At the DD-r2SCANH level, W$_{Sb}$ (5-fold site) in stibnite Sb$_2$S$_3$ (Pnma, No. 62) (1 in 16) shows a calculated energy gap between occupied and unoccupied states of 0.750 eV, a total magnetization of the cell of 3 μ_B and a maximum local spin moment of 1.997 μ_B. At the optB88-vdW level, a neutral Hg interstitial in CdHg4S2Se3 (Imm2) (30-atom cell) shows a calculated energy gap between occupied and unoccupied states of 0.000 eV. At the r2SCAN+SOC level, Al$_{S}$ (site 2 of 3) in HfS$_3$ (P2$_1$/m, No. 11) (1 in 24) shows a calculated energy gap between occupied and unoccupied states of 0.000 eV. According to HSE, V$_{In}^{0}$ (next to 2 S and 2 Se) in CuIn$_5$S$_4$Se$_4$ (P$\bar{4}$2m, No. 111) (28-atom cell) has a calculated energy gap between occupied and unoccupied states of 0.000 eV, a total magnetization of the cell of 3 μ_B and a maximum local spin moment of 0.415 μ_B. At the DD-r2SCANH level, V$_{S}^{0}$ in Y$_2$SSeH$_2$ (P$\bar{3}$m1, No. 164) (24-atom cell) shows a calculated energy gap between occupied and unoccupied states of 1.570 eV. At the HSE level, Ag$_{Zr}$ in orthorhombic perovskite SrZrO$_3$ (Pnma, No. 62) (1 in 8) shows a calculated energy gap between occupied and unoccupied states of 0.000 eV. According to OFR2, SrPdTe (P6$_3$/mmc, No. 194) has a calculated energy gap between occupied and unoccupied states of 0.000 eV. According to GGA-PBEsol, Cl$_{S}$ (3-fold site) in marrite (AgPbAsS$_3$) (1 in 12) has a calculated energy gap between occupied and unoccupied states of 0.000 eV. According to HSE, a Zn-for-B substitution in B2CS (I-42d, #122) (1 in every 32 substituted) (remark: doubtful: a missing or small moment may come from starting with too little spin, or none) has a calculated energy gap between occupied and unoccupied states of 0.000 eV. According to HSE, v$_{Ta}^{0}$ (site 2 of 2) in Ta$_3$VN$_4$ (P$\bar{6}$m2, No. 187) (32-atom cell) has a calculated energy gap between occupied and unoccupied states of 0.000 eV and a maximum local spin moment of 0.199 μ_B. At the HSE06+D3(BJ) level, V$_{Br}^{0}$ (site 3 of 3) in NbSeBr$_3$ (P2/c, No. 13) (40-atom cell) shows a calculated energy gap between occupied and unoccupied states of 1.313 eV, a total magnetization of the cell of 1 μ_B and a maximum local spin moment of 0.870 μ_B. At the WC level, fischesserite Ag$_3$AuSe$_2$ shows a calculated energy gap between occupied and unoccupied states of 0.000 eV. At the HSE level, Sb$_{Nb}$ (13-fold site) in a sheet of Nb$_2$Se (1 in 16) shows a calculated energy gap between occupied and unoccupied states of 0.000 eV. According to DFT-LDA, In$_5$GaP$_4$As$_2$ (P3m1, No. 156) has a calculated energy gap between occupied and unoccupied states of 0.026 eV. At the r²SCAN level, K$_3$ReH$_6$ (Fm$\bar{3}$m, No. 225) shows a calculated energy gap between occupied and unoccupied states of 0.000 eV. According to GGA-PBEsol, Nb substituting for Al in RuAl2 (I4/mmm) (1 in 18) has a calculated energy gap between occupied and unoccupied states of 0.000 eV. According to HSE03, F$_{i}^{0}$ in ScNiF$_5$ (C2/c, No. 15) (28-atom cell) (remark: not the ground state) has a calculated energy gap between occupied and unoccupied states of 0.044 eV, a total magnetization of the cell of 9 μ_B and a maximum local spin moment of 2.282 μ_B. According to DFT-LDA, P$_{Te}$ (next to 6 Pb) in Pb$_2$CdSeTe$_2$ (P3m1, No. 156) (1 in 8) has a calculated energy gap between occupied and unoccupied states of 0.000 eV. According to N12, HgZn3SeTe3 (P3m1) has a calculated energy gap between occupied and unoccupied states of 0.000 eV. At the GGA-PBEsol level, C$_{Al}$ in Al$_6$Ge$_5$ (R$\bar{3}$c, No. 167) (4.17% C) shows a calculated energy gap between occupied and unoccupied states of 0.000 eV. At the DD-r2SCANH level, As$_{Se}$ in Li$_3$TaSSe$_3$ (R3m, No. 160) (1 in 12) shows a calculated energy gap between occupied and unoccupied states of 2.593 eV, a total magnetization of the cell of 1 μ_B and a maximum local spin moment of 0.338 μ_B. According to r²SCAN, Na substituting for Fe (site 2 of 2) in FeSi2 (Cmce) (1 in 16) has a calculated energy gap between occupied and unoccupied states of 0.000 eV. At the DFT-LDA level, Au$_{Zn}$ (site 2 of 2) in Zn$_3$Ta$_2$O$_8$ (C2/c, No. 15) (1 in 6) shows a calculated energy gap between occupied and unoccupied states of 0.106 eV. At the GGA-PBEsol level, Na$_3$Ag$_3$Mn$_3$Te$_5$S (Cm, No. 8) (close pair) (remark: not the ground state) shows a calculated energy gap between occupied and unoccupied states of 0.191 eV and a calculated largest E$_g$ near the Fermi energy of 0.505 eV. According to WC, Cd substituting for Ga in Ga2SnTe (I-42d) (25% Cd) has a calculated energy gap between occupied and unoccupied states of 0.000 eV. At the vdW-DF-C09 level, Sr$_{In}$ in chalcopyrite CuInTe$_2$ (1 in 8) shows a calculated energy gap between occupied and unoccupied states of 0.000 eV. At the rVV10 level, Sn$_{Sb}$ (next to 3 Ga and 1 In) in InGa$_3$PSb$_3$ (Amm2, No. 38) (1 in 12) shows a calculated energy gap between occupied and unoccupied states of 0.000 eV. At the HSE06+D3(BJ) level, a neutral Hf vacancy (next to 3 Se and 3 Te) in Hf4Se5Te3 (Pm) (24-atom cell) shows a calculated energy gap between occupied and unoccupied states of 0.000 eV. According to GGA-PBEsol, Ga$_{In}$ in zinc-blende InN (1 in 16) has a calculated energy gap between occupied and unoccupied states of 0.000 eV. At the GGA-PBEsol level, a neutral Sr vacancy in Cs2SrMgBi2 (P-4m2) (24-atom cell) shows a calculated energy gap between occupied and unoccupied states of 0.000 eV. At the HSE level, In$_7$AsSb$_6$ (I$\bar{4}$m2, No. 119) shows a calculated energy gap between occupied and unoccupied states of 0.182 eV. At the TM level, Sn$_3$Ge$_5$Si$_4$ (Cm, No. 8) shows a calculated energy gap between occupied and unoccupied states of 0.000 eV.